First-principles data

crystal & space group & theory & remark & result \\
\hline
GaAlN2 & I-42d & PBEsol & without LO-TO splitting & ω$_{max}$(Γ) 712 cm-1 \\
double perovskite Ba2MgWO6 & Fm-3m & LDA & - & average high-frequency dielectric constant 4.598; long-wavelength index of refraction (isotropic average) 2.144; refractive index difference n$_{e}$ − n$_{o}$ 0.000 \\